DFT results

Formula, Symmetry, Method, Result
BaSmCuTeSe2, Cmcm, r2SCAN+rVV10, me* along a 0.32 m_e; electron effective mass along [001] 0.88 m_e; effective mass of electrons along the crystallographic b axis 1.3 m_e
Ta4Ir5, I4/mmm, r²SCAN, Im ε_inter at ħω = 3 eV 26; Im ε_inter at ħω = 5 eV 17
V2WSe4S2, #156, r2SCAN+rVV10, m* of holes parallel to the (001) plane 0.94 m_e; hole effective mass along the c axis 14 m_e
SrPdAsO6, P312, r²SCAN, g(EF) 0.32 per eV per atom
ScPtSi, Pnma, r²SCAN, ε1 at 633 nm 0.17; imaginary dielectric function ε2(633 nm) 14
CaBiTi(PO4)3, #161, r²SCAN, m* of holes parallel to the (001) plane 1.7 m_e; hole effective mass along the c axis 2.6 m_e
Ru2VGa, #123, r²SCAN, absorption cross section per unit volume of a small sphere in water from 400 to 700 nm 6.2 μm²/μm³; absorption cross section per unit volume of a small sphere in water from 700 to 1350 nm 2.4 μm²/μm³
Y6CoAl2, #44, r²SCAN, minimum yttrium–cobalt bond distance d_min 2.77 Å; nearest-neighbour Al–Al distance 2.93 Å; minimum yttrium–aluminum bond distance d_min 3.10 Å
Co2AuZn3, #65, r²SCAN, 3d-projected electron count per Co site in the occupied bands 7.9; mean energy of the filled cobalt 3d states measured from the Fermi level -2.26 eV; 5d-projected electron count per Au site in the occupied bands 9.7; mean energy of the filled gold 5d states measured from the Fermi level -5.49 eV; 3d-projected electron count per Zn site in the occupied bands 10; mean energy of the filled zinc 3d states measured from the Fermi level -7.67 eV
Ca4Mg3, #191, r²SCAN, EFG Vzz (Mg) 0.62 ×10²¹ V/m²; Mg-site field-gradient asymmetry parameter 0.96; magnitude of the Mg quadrupole coupling constant 2.98 MHz; highest-frequency Mg NQR line 0.793 MHz
Sc2RhPuO8, #65, r²SCAN, atomic volume 12.2 Å³/atom
C18H10F12I2N2, #2, r2SCAN+rVV10 shifted to the HSE06 gap, refractive index for 589 nm light polarised at an angle of 44° to the a-axis 1.57; principal refractive index at 589 nm (axis inclined 26° to c) 1.77; refractive index for 589 nm light polarised at an angle of 46° to the a-axis 2.24